clean (0001) face of Al2O3 in the alpha phase, surface Al atom (bonded to 3 O, and to N of the adsorbate; 0.3 Å above the adsorbate-free surface's top heavy atom; one of 2 alike) beside reacted ZrCp(NMe2)3 (split into C6H18N3Zr (on Al and O) and C5H5 (on Al)), coverage 0.73 per nm² / r2SCAN on r2SCAN+rVV10 geometries (remark: other products may be lower) / atoms-in-molecules (AIM) charge on Al in the ground state 2.46 e / QTAIM charge of Al in the presence of the core hole, including the hole's charge 2.91 e / peak-to-peak variation of the initial-state aluminum 2p3/2 shift among like atoms 0.07 eV